DFT results

At the r²SCAN level, Pd6VNb (#187) shows a C13 of 134.7 GPa, a C33 of 333.7 GPa, a C44 of 50.17 GPa, a largest on-site spin moment of 1.921 μB, a Voigt-Reuss-Hill Poisson ratio ν_VRH of 0.337 and an isotropic aggregate V_P of 5.223 km s⁻¹.

At the r²SCAN level, MgZn2SeTe2 (P3m1) shows a C13 of 29.23 GPa, a C33 of 93.48 GPa, a C44 of 17.81 GPa, a Voigt-Reuss-Hill Poisson ratio ν_VRH of 0.309, an isotropic aggregate V_P of 3.961 km s⁻¹ and a transverse acoustic velocity v_T in polycrystalline form of 2.082 km s⁻¹.